| formula | space group | functional | real permittivity ε′ at 633 nm | ε_2 at 633 nm |
|---|---|---|---|---|
| InRu₂Zr₃ | P4/mmm, No. 123 | r²SCAN | 1.9 | 27 |
| SnIn₅Mg₆ | Immm, No. 71 | r²SCAN | -25 | 29 |
| Pd₁₄NbZr | P4/mmm, No. 123 | r²SCAN | -3.7 | 31 |
| In₄Mg₆Ca | P-6m2, No. 187 | r²SCAN | -11 | 36 |
| Al₅Mg₃ | P6₃/mmc, No. 194 | r²SCAN | -38 | 25 |
| Ti₃PdTe₆ | R-3, No. 148 | r²SCAN | 3.7 | 12 |
| MgBiCaO₄ | Imma, No. 74 | r²SCAN | 3.7 | 0.02 |
| BaSr2LaRh | P4/mmm | r²SCAN | -0.78 | 12 |
| GaZn₆Au₆ | P6/mmm, No. 191 | r²SCAN | -22 | 20 |
| ordered Ca₂Mg₀.₅Zn₂.₅ | P4/mmm, No. 123 | r²SCAN | -7.1 | 8.9 |
| MnNb₂Hf | Immm, No. 71 | r²SCAN | 6.2 | 32 |
| full-Heusler Co2ZrGa | Fm-3m | r²SCAN | 11 | 17 |
| Ni₄MgB₄ | P4₂/n, No. 86 | r²SCAN | -0.98 | 18 |
| Ti3ZnC | C2/m | r²SCAN | 2.3 | 19 |
| Pt₇ScCa₂As₃ | I-4m2, No. 119 | r²SCAN | -2.3 | 22 |
| Ir₃RhCa₂P₄ | P-4m2, No. 115 | r²SCAN | -4.7 | 15 |